Computed values

| Compound | System | Method | Remark | Reverse barrier [eV] |
|---|---|---|---|---|
| bare a-HfO2 | etch step *HfBr + HBr(g) → *HfBr-Br + H (on 1 O) (HBr splitting its H-Br bond; once the site has reacted with 1 HBr), in-plane supercell area: 1.19 nm2 | rev-vdW-DF2//r2SCAN+rVV10 | not checked against measurements; a barrierless path may exist; a lower path may exist; one patch of a glass that a learned potential made; the product is barely a minimum | -0.01 |